r2SCAN run on Σ15 (5-12)[11-2] symmetric tilt grain boundary in bcc W (remark: not checked against measurements) finished: work of separation W_sep to relaxed, clean crystal surfaces = 5.22 J/m2, work of separation of the perfect crystal along the grain boundary planes = 8.04 J/m2